Simulation summary

Task: estimate the r2SCAN on HSE06 geometries result for Ta on the Hf site in o-hafnium oxide [Pca2<sub>1</sub>, orthorhombic] (charge 0, spin 1/2, about C1 symmetry, nucleus: Hf with 7 O at 2.04 to 2.23 Å, 3.5 Å from the atom with the most spin) (remark: the electron may be partly the host's own).
Answer: Voronoi spin population of the atom 0.004 electrons

Q: What does DD-PBE0 on HSE06 geometries give for Au on the Si site in 4H-silicon carbide (4H polytype, charge +1, spin 1, on the hexagonal site of Si, about Cs symmetry, nucleus: Si with 4 C at 1.86 to 1.88 Å, 1.86 Å from the atom with the most spin, mean of 2 alike) (remark: the ground state is unsure)?
A: The Voronoi spin population of the atom is 0.010 electrons.